{"compound": "barium cuprate", "space_group": "Cmcm, #63", "method": "r2SCAN+U", "net moment [μB/atom]": 0.00}
{"compound": "YCoZn4", "space_group": "R3m", "method": "r2SCAN", "remark": "the magnetic order is undecided", "net moment [μB/atom]": 0.00}
{"compound": "LiMnSb", "space_group": "P4/nmm, #129", "method": "r2SCAN+rVV10", "net moment [μB/atom]": 0.00}
{"compound": "Fe4S2Se3Sn", "space_group": "P21/m, #11", "method": "r2SCAN+rVV10", "net moment [μB/atom]": 0.00}
{"compound": "HfPoRu", "space_group": "F-43m, #216", "method": "r2SCAN", "net moment [μB/atom]": 0.00}
{"compound": "MnTiTe2", "space_group": "R-3m", "method": "r2SCAN+rVV10", "net moment [μB/atom]": 0.00}
{"compound": "MoMn5C2", "space_group": "Cmmm", "method": "r2SCAN", "net moment [μB/atom]": 1.12}
{"compound": "germanium monoxide", "space_group": "Pca21, #29", "method": "r2SCAN+rVV10", "net moment [μB/atom]": 0.00}